Calculated properties

Compound & Symmetry & Theory & Remark & Transverse acoustic velocity v$_{T}$ in polycrystalline form [km/s] & Debye characteristic temperature from elastic data [K] & measured \\
\hline
triclinic Mg$_{4}$Si$_{3}$GeN$_{8}$ & P1 & PET-OMat-S (machine-learned potential) & - & 5.453 & 806.1 & - \\
Cs2SnBrCl5 & I4mm & PBEsol & - & 1.284 & 134.4 & - \\
LaCu4Ni & Cmmm & PET-OMat-S (machine-learned potential) & - & 2.142 & 287.6 & LaCu4Ni (Haucke compound, P6/mmm): Debye temperature 295 K (polycrystal, calorimetric, low-temperature calorimetry) \\
monoclinic SnPbGe$_{2}$Si$_{2}$ & Cm & MACE-MPA-0 (machine-learned potential) & - & 1.931 & 215.7 & - \\
monoclinic Ta$_{3}$ZrNb$_{2}$N$_{3}$ & Cm & MACE-MPA-0 (machine-learned potential) & - & 2.895 & 401.3 & - \\
monoclinic W$_{4}$NbMoC$_{6}$ & Cm & SevenNet-l3i5 (machine-learned potential) & - & 3.631 & 547.4 & - \\
ZrTi3Pd4Sn4 & P-43m & MACE-MPA-0 (machine-learned potential) & - & 2.244 & 274.5 & - \\
Pb8TeSSe6 & P2/m & GFN1-xTB (tight binding) & - & 2.288 & 256.2 & - \\
In4SbP3 & P-43m & PBE & doubtful & 2.018 & 219.8 & - \\
luzonite-type In$_{0.25}$Ga$_{0.75}$N & - & PBE & - & 3.702 & 525.0 & - \\
triclinic SiGeS$_{2}$Se$_{2}$ & P1 & PET-OMAD-S+D3(BJ) (machine-learned potential) & - & 2.113 & 247.1 & - \\
ZrHf5C3N3 & Cm & PET-MAD-S 1.6 (machine-learned potential) & - & 3.673 & 524.9 & - \\